Computed values

* VN(100) deposited on Cu(100): r2SCAN+rVV10 work of separation 1.73 J m-2, shortest interatomic distance across the interface 2.06 Å, work function difference (VN minus Cu) -0.791 eV
* PbI2(0001) [4H polytype]/BaTe3(100) stack, coincidence cell 2: r2SCAN+rVV10 with HSE06 band edges valence band offset ΔE_v (positive if lower in BaTe3) -0.925 eV, conduction band offset ΔE_c (positive if lower in BaTe3) -0.109 eV
* IrO2(100) deposited on PrHg(110): r2SCAN+rVV10 work of separation 3.51 J m-2, shortest interatomic distance across the interface 2.26 Å, work function difference (IrO2 minus PrHg) 2.73 eV
* P21/c TaON(100) on Fm-3m ZrO2(110): r2SCAN+rVV10 with HSE06 band edges valence band offset ΔE_v (positive if lower in ZrO2) -0.550 eV, conduction band offset ΔE_c (positive if lower in ZrO2) -2.47 eV